Computed values

Ta2Nb2TiC5 in C2/m was studied in LDA, where its calculated band-gap energy equals 0.00 eV.
Within HSE06, the (100) surface of Pt2Au in I4/mmm (8.4 Å film) is found to have a calculated band-gap energy of 0.00 eV.
The (0 1 0) facet of suredaite (PbSnS3) (thickness t = 7.8 Å) was studied in HSE06, where its calculated band-gap energy equals 3.07 eV. In experiments on bulk PbSnS3 (orthorhombic, Pnma), the band gap is 1.05 eV.
Within vdW-DF-cx, the (1 0 0) facet of tetragonal Fr2RbNbTe4 in I-42m (thickness t = 18.4 Å) (remark: doubtful: the cells may differ in a second way, such as a distortion that only some of them made, so their differences needn't come from the stated change) is found to have a calculated band-gap energy of 1.18 eV.
Within GGA-PBEsol, monoclinic ordered AgSnSi0.5Ge1.5Te4 in C2/m is found to have a calculated band-gap energy of 0.00 eV.
tetragonal ordered CsRbTe0.25Se0.75 in I4mm was studied in HSE06, where its calculated band-gap energy equals 2.63 eV.
The (0 0 1) facet of orthorhombic ZrNiSi2 in Cmcm (thickness t = 13.4 Å) was studied in HISS, where its calculated band-gap energy equals 0.00 eV.
Within r²SCAN, the (1 1 0) facet of tetragonal LaPtAuGa2 in P4/nmm (thickness t = 8.7 Å) is found to have a calculated band-gap energy of 0.00 eV.
Be2ZnCd2SSe4 in Cm was studied in HSEsol, where its calculated band-gap energy equals 2.43 eV.
Within GW (G₀W₀@r²SCAN), a sheet of SrI2 in R-3m (2 layers) is found to have a calculated band-gap energy of 6.78 eV.
Within HSE06, tetragonal NiSiGe in P4/mmm is found to have a calculated band-gap energy of 0.00 eV.
A film with its surfaces parallel to the (110) planes of Ti2MoAl (thickness: approx. 14 Å) was studied in LDA+SOC, where its calculated band-gap energy equals 0.00 eV.
Within HSE12s, a film with its surfaces parallel to the (100) planes of K2PdS2 (thickness ≈ 9 Å, Rb substituted for the outermost K) is found to have a calculated band-gap energy of 0.00 eV.
The (0 0 1) facet of orthorhombic SrHN in Cmcm (thickness t = 8.1 Å) was studied in r²SCAN, where its calculated band-gap energy equals 1.49 eV.
The (0 1 0) facet of monoclinic ordered Mg0.5Cd0.25Hg0.25Se in Cm (thickness t = 6.4 Å) was studied in HSE06, where its calculated band-gap energy equals 2.63 eV.
The (100) surface of BeHgZnS3 in Imm2 (3.7 Å film) was studied in r²SCAN, where its calculated band-gap energy equals 2.18 eV.
The (1 0 0) facet of orthorhombic YTaO4 in Pmn21 (thickness t = 8.9 Å) was studied in HSE06, where its calculated band-gap energy equals 4.65 eV. When bulk YTaO4 (phase not stated) is measured, the optical gap is 5.2 eV (luminescence excitation spectrum).
monoclinic PdPtNi4B2 in Pm was studied in HSE06, where its calculated band-gap energy equals 0.00 eV.
triclinic Ti4Ir3 in P-1 was studied in HSE06, where its calculated band-gap energy equals 0.00 eV.
Within HISS, the (1 0 0) facet of tetragonal Fe5Co3 in I4/mmm (thickness t = 7.9 Å) is found to have a calculated band-gap energy of 0.00 eV.
Within HSE06, the (1 1 0) facet of tetragonal Ti2MnIn in P4/mmm (thickness t = 6.4 Å) is found to have a calculated band-gap energy of 0.00 eV.
A (101) film of Mg2PdSn2 (about 9 Å thick (on the ordered crystal's own axes)) was studied in r²SCAN, where its calculated band-gap energy equals 0.00 eV.
Within HSE06, monoclinic ordered Hg0.2Zn0.8Se0.8Te0.2 in Cm is found to have a calculated band-gap energy of 0.26 eV.
Ba2SnTeS6 in Pmn21 was studied in GGA-PBEsol, where its calculated band-gap energy equals 0.65 eV.